Simulation summary

1. clean monoclinic ZrO₂(-111) slab, surface Zr atom (bonded to 6 O, and to N of the adsorbate; 1.4 Å below the adsorbate-free surface's top heavy atom; one of 2 alike) beside intact adsorbed benzotriazole, θ = 0.75 nm⁻²: r²SCAN+rVV10 shortest Zr-O bond distance 2.05 angstrom, largest bonded Zr–O distance 2.21 angstrom, bond length between surface Zr and adsorbate N 2.48 angstrom